Simulation summary

Al7IrO48W12 (P1) was studied in r²SCAN, where its calculated density equals 5.27 g/cc, its E_compound − E_competing phases equals 93 meV per atom and its energy of cohesion equals 6.31 eV/atom. Pd33Se4 (R3) was studied in r2SCAN+rVV10, where its V/N equals 15.0 Å³/atom. Within r²SCAN, CaSiP2 (Fdd2) is found to have a calculated energy gap of 1.60 eV. Within HSE, Br2HgMg2S2 (C2/m) is found to have a V/N of 26.8 Å³/atom.